DFT results

amorphous InGaZnO4 of low density (4.75 g/cm³), Zn atom (bonded to 4 O; 3.59 Å from the defect) at an O vacancy (charge +2; the missing O was bonded to 2 In, 1 Ga and 1 Zn; nearest metals Ga at 2.1 Å, In at 2.2 Å, In at 2.7 Å, Zn at 2.9 Å and Ga at 3.1 Å); HSE06 on r²SCAN geometries (remark: such values missed their lab check; a learned potential made the glass; includes a lasting rearrangement of the glass); C_Q(⁶⁷Zn): -18.2 MHz